Computed values

SnCd2Rb2Sb in #99 by phonons alone in r²SCAN, at 300 K => mean free path of electrons at 300 K in r2SCAN 12.4 nm
CaNa5Rb2H4 in #123 by phonons alone in r²SCAN, at 300 K => mean free path of electrons at 300 K in r2SCAN 19.8 nm